Simulation summary

When a single Rh interstitial in amorphous SiOₓ, x = 1.75 (total charge 0, sample mean over the set of cells) is calculated with PBEsol on r2SCAN geometries (remark: not checked against measurements; the glass is a bond-switching model), the barrier to diffuse 10 Å from its lowest-energy site is 2.38 eV. We ran HSE06 on r2SCAN geometries on Ir_i in amorphous Hf$_2$Si$_2$O$_5$N$_2$ (total charge +1, sample mean over the set of cells) (remark: not checked against measurements; a learned potential made the glass; a lower path may be missing) and found that its barrier to diffuse 10 Å from its lowest-energy site is 3.31 eV. We ran PBEsol on r2SCAN geometries on Al_i in amorphous GeSe (total charge +1, sample mean over the set of cells) (remark: not checked against measurements; a learned potential made the glass; a lower path may be missing) and found that its barrier to diffuse 10 Å from its lowest-energy site is 1.53 eV. When Ni_i in amorphous Y$_2$Si$_2$O$_7$ (total charge +1, sample mean over the set of cells) is calculated with PBEsol on r2SCAN geometries (remark: not checked against measurements; a learned potential made the glass), the barrier to diffuse 10 Å from its lowest-energy site is 1.36 eV. When an extra Rh atom in borophosphosilicate glass with three B and two P to 14 Si (charge 0, mean over cells) is calculated with r2SCAN meta-GGA (remark: not checked against measurements; the glass is a bond-switching model), the barrier to diffuse 10 Å from its lowest-energy site is 1.47 eV. We ran r2SCAN+rVV10 on r2SCAN geometries on an extra Ag atom in amorphous HfSiO4 (charge +1, mean over cells) (remark: not checked against measurements; a learned potential made the glass) and found that its barrier to diffuse 10 Å from its lowest-energy site is 1.29 eV. When a single Co interstitial in amorphous SiOₓ, x = 1.5 (total charge 0, sample mean over the set of cells) is calculated with DD-PBE0 on r2SCAN geometries (remark: not checked against measurements; the glass is a bond-switching model), the barrier to diffuse 10 Å from its lowest-energy site is 1.35 eV. We ran DD-PBE0 on r2SCAN geometries on an extra Co atom in amorphous La2O3 (charge +1, mean over cells) (remark: not checked against measurements; a learned potential made the glass; the glass settles at the lowest site, which raises the barrier; a lower path may be missing) and found that its barrier to diffuse 10 Å from its lowest-energy site is 2.88 eV.